Simulation summary

r2SCAN+rVV10 run on (100)-oriented Pd8MnV2 surface (C2/m, No. 12), 13.2 Å thin film finished: net moment = 0.81 μB/atom
DFT-r2SCAN run on SrV3O8 (C2/m), (110) surface, 4.7 Å film finished: ionization energy = 6.19 eV
GW (G0W0 from r2SCAN) run on (11-20)-oriented ScYCSe surface (R3m, No. 160), 5.4 Å thin film finished: calculated smallest direct gap = 1.629 eV
DFT-PBEsol run on AuNi2Ta (Fmmm, No. 69) finished: volume = 13.6 Å³/atom
DFT-r2SCAN run on Cu3MoSe4 (P-43m, No. 215), Cl_Se, site fraction 1/16 finished: substitution energy = 0.70 eV
rMS-RPBEl run on (0001)-oriented AlCuW surface (P3_112, No. 151), 10.6 Å thin film (remark: doubtful: it includes the strain energy of another functional's geometry) finished: surface energy = 1.73 J/m2
optB88-vdW run on magnesium selenide (P4_2/mnm, No. 136), Bi_Se, site fraction 1/16 (remark: doubtful: it includes the strain energy of another functional's geometry) finished: substitution energy = 3.65 eV
DFT-PBEsol run on A15 V3Sn (Pm-3n), Ge substituting for Sn, 1 in 8 finished: substitution energy = -1.07 eV